First-principles data

transition state of the gas-phase protolysis NbH3Cp2 + CH3OH → NbH3(CH3O)Cp + CpH, singlet path by ωB97X-D3(BJ) -> imaginary frequency magnitude 1072 1/cm, q_Hirshfeld (first reactant fragment) -0.01 e
transition state for the gas-phase protolysis reaction SiH2ClNH2 + NH3 → SiH2(NH2)2 + HCl, singlet path by ωB97X-D3(BJ) -> imaginary frequency magnitude 81 1/cm, q_Hirshfeld (first reactant fragment) -0.31 e
activated complex in the gas-phase abstraction reaction of SiH(CH3)3 with atomic chlorine that yields Si(CH3)3 and HCl, doublet path by ωB97X-D3(BJ) -> imaginary frequency magnitude 256 1/cm, Si···Cl separation in the additional bonding contact between the reactants 3.27 Å, order of the additional silicon-chlorine bond between the two reacting species from Mayer analysis 0.18, q_Hirshfeld (first reactant fragment) 0.25 e, net spin population (α − β) on the first reactant moiety 0.61
saddle point for gas-phase formation of Sn(SiHClCH3)(CH3)3 from Sn(CH3)4 and SiHCl by insertion, singlet path by ωB97X-D3(BJ) -> imaginary frequency magnitude 283 1/cm, q_Hirshfeld (first reactant fragment) 0.17 e
first transition state in the aqueous cleavage of the Hf-O bond of Hf(OH)3-OTi(OH)3 (a cluster model of doped or mixed HfO2) by HF2⁻, 3 further explicit waters, etchant at 1 mol/L, a path on which the metal first binds the new group; at this point: Hf-F forms by B3LYP-D4/C-PCM -> imaginary frequency magnitude 117 1/cm, interatomic distance r(Hf-F) for the developing bond 2.861 Å
transition state of the gas-phase protolysis Pt(CH3O)(CH3)2Cp + CH3OH → Pt(CH3O)2(CH3)Cp + CH4, singlet path by ωB97X-D3(BJ) -> imaginary frequency magnitude 1023 1/cm, Pt···H separation in the additional bonding contact between the reactants 1.85 Å, order of the additional platinum-hydrogen bond between the two reacting species from Mayer analysis 0.14, q_Hirshfeld (first reactant fragment) 0.17 e
saddle point for gas-phase formation of BBr2SiBrF2 from BBr3 and SiF2 by insertion, singlet path by ωB97X-D3(BJ) -> imaginary frequency magnitude 192 1/cm, q_Hirshfeld (first reactant fragment) 0.02 e
transition state for protolytic elimination of HCl from RuCl4 + (CH3)2NNH2 to form Ru(CH3N(CH3)NH)Cl3 in the gas phase, singlet path by ωB97X-D3(BJ) -> imaginary frequency magnitude 793 1/cm, q_Hirshfeld (first reactant fragment) -0.40 e